{"formula": "WMoS3Se", "sg": "#156", "case": "+0.8% biaxial strain in the (0001) plane", "xc": "PBE+D3(BJ)", "perpendicular strain ε⊥ along the (0001) normal [%]": -0.274}
{"formula": "NiAs-type manganese selenide", "case": "+2% biaxial strain in the (0001) plane", "xc": "GGA-PBE", "perpendicular strain ε⊥ along the (0001) normal [%]": -1.433}
{"formula": "Hf2Ti2CN3", "sg": "#160", "case": "+1% biaxial strain in the (0001) plane", "xc": "GGA-PBE", "perpendicular strain ε⊥ along the (0001) normal [%]": -0.616}
{"formula": "Bi3Te2Se", "sg": "#156", "case": "+1% biaxial strain in the (0001) plane", "xc": "PBE+D3(BJ)", "perpendicular strain ε⊥ along the (0001) normal [%]": -1.111}